Calculated properties

β-N₄Si₃, Mn substitutional on Si, charge +1, spin 1, about Cs symmetry, nucleus: N with 1 Mn at 1.77 Å and 2 Si at 1.77 Å, 1.77 Å from the atom with the most spin; r2SCAN on HSE06 geometries (remark: in a test radical the isotropic part was over 25% off the all-electron value); ¹⁴N Fermi contact hyperfine constant -2.28 MHz; dipolar hyperfine coupling T of ¹⁴N (A∥ = A_iso + 2T) -1.32 MHz
wurtzite GaN [P6₃mc, #186], Ga-on-N antisite defect, charge 0, spin 1, about C3v symmetry, nucleus: N with 4 Ga at 1.93 to 1.97 Å, 3.25 Å from the atom with the most spin, mean of 6 alike; r2SCAN on HSE06 geometries (remark: in a test radical the isotropic part was over 25% off the all-electron value); ¹⁴N Fermi contact hyperfine constant 11.4 MHz; dipolar hyperfine coupling T of ¹⁴N (A∥ = A_iso + 2T) 1.91 MHz
wurtzite AlN, Ge substitutional on Al, charge 0, spin 1/2, about Cs symmetry, nucleus: N with 3 Al at 1.86 to 1.89 Å and 1 Ge at 2.00 Å, 2.0 Å from the atom with the most spin; r2SCAN on HSE06 geometries (remark: this charge is never the stable one; in a test radical the isotropic part was over 25% off the all-electron value); ¹⁴N Fermi contact hyperfine constant 76.3 MHz; dipolar hyperfine coupling T of ¹⁴N (A∥ = A_iso + 2T) 5.65 MHz
Si2N2O [Cmc21], Fe on Si's site, charge 0, spin 2, about C1 symmetry, nucleus: N with 2 Si at 1.70 Å and 1 Fe at 1.88 Å, 1.88 Å from the atom with the most spin; r2SCAN on HSE06 geometries (remark: in a test radical the isotropic part was over 25% off the all-electron value); ¹⁴N Fermi contact hyperfine constant 9.74 MHz; dipolar hyperfine coupling T of ¹⁴N (A∥ = A_iso + 2T) -1.28 MHz
h-BN [P63/mmc], interstitial H next to interstitial H, at the measured lattice, charge -1, spin 1/2, about C2h symmetry, nucleus: N with 3 B at 1.43 to 1.50 Å, 2.14 Å from the atom with the most spin, mean of 2 alike; HSE06 (remark: this charge is never the stable one); ¹⁴N Fermi contact hyperfine constant -0.69 MHz; dipolar hyperfine coupling T of ¹⁴N (A∥ = A_iso + 2T) 0.86 MHz; CQ(¹⁴N) -0.53 MHz; EFG asymmetry parameter η 0.20; spin density integrated over the atom's Voronoi cell 0.010 electrons; Np↑ − Np↓ in the atom's PAW sphere 0.003 electrons
4H-CSi, complex of an interstitial N atom and an interstitial N atom, 4H polytype, charge -1, spin 1/2, about C1 symmetry, nucleus: N with 1 C at 1.40 Å and 2 Si at 1.68 to 1.76 Å, part of the defect, 2.17 Å from the atom with the most spin; r2SCAN on HSE06 geometries (remark: this charge is never the stable one; in a test radical the isotropic part was over 25% off the all-electron value); ¹⁴N Fermi contact hyperfine constant 3.70 MHz; dipolar hyperfine coupling T of ¹⁴N (A∥ = A_iso + 2T) 4.04 MHz
α-quartz SiO2 [P3221], Mg on Si's site next to N on O's site, charge +1, spin 1, about C1 symmetry, nucleus: N with 1 O at 1.25 Å and 1 Si at 1.93 Å, part of the defect and with the most spin; PBEsol on HSE06 geometries; ¹⁴N Fermi contact hyperfine constant 35.6 MHz; dipolar hyperfine coupling T of ¹⁴N (A∥ = A_iso + 2T) -17.6 MHz; CQ(¹⁴N) 3.07 MHz; spin density integrated over the atom's Voronoi cell 1.281 electrons